Simulation summary

Hf₂ZrNi₃Ga₃ (space group No. 38) by PET-OMat-S (machine-learned potential) -> isotropic aggregate VS 2.514 km/s, ΘD (elastic) 335.2 K
SrCaRhAgN (space group Pmmm) by hybrid DFT (HSE06) -> isotropic aggregate VS 2.587 km/s, ΘD (elastic) 311.2 K
Ta₃NbSn₈ (space group No. 89) by PET-OMat-S (machine-learned potential) -> isotropic aggregate VS 2.056 km/s, ΘD (elastic) 240.7 K
BaAgHgGa₃ (space group No. 194) by DFT-PBEsol -> isotropic aggregate VS 1.806 km/s, ΘD (elastic) 214.6 K